First-principles data

formula & space group & theory & volume [A^3/atom] \\
\hline
MnZnTe$_2$ & P$\bar{3}$m1 & MACE-MPA-0 (machine-learned potential) & 25 \\